First-principles data

O vacancy in the vicinity of the a-Al2O3/a-HfO2 interface, site with 2 Al and 1 Hf neighbors in amorphous Al2O3, 0.5 Å away from interface 2 | TASK (remark: one site in one model; a metastable level in HSE06; the glass itself may hold the carrier; the same calculation in HSE06 missed its lab check) | transition level above valence band of amorphous HfO2 (0/-1) 4.53 eV | transition level above valence band of amorphous HfO2 (-1/-2) 4.44 eV
interstitial H near the interface of amorphous HfO2 on amorphous SiO2, 5.5 Å into the amorphous HfO2 from interface 2, bonded to 1 O at charge +2, bonded to 3 Hf at charge -1 | HSE06 hybrid DFT (remark: one site in one model; a metastable level; the glass itself may hold the carrier; the H stays a proton, with its electrons on the stack's own atoms; this method missed its lab check) | transition level above valence band of amorphous HfO2 (+1/0) 5.26 eV | transition level below conduction band of amorphous HfO2 (+1/0) 0.30 eV | transition level above valence band of amorphous SiO2 (+1/0) 5.82 eV | transition level below conduction band of amorphous SiO2 (+1/0) 1.66 eV